DFT results

Crystal  Case  Theory  Y-C distance at the transition state (a bond that the reaction breaks, longest of 5) [Å]  Lower bound on the transition state's imaginary frequency [cm-1]
hydroxylated α-cristobalite SiO2(101) (single silanols, 4.9 OH/nm²)  reaction O-Y(MeCp)2* + H2O → O-Y(MeCp)(OH)* + MeCpH (co-reactant's ligand exchange; following O-H* + Y(MeCp)3 → O-Y(MeCp)2* + MeCpH; the grafted Y is bonded to one O and one OH of the surface), simulation cell of area 1.63 nm²  r2SCAN+rVV10  2.96  692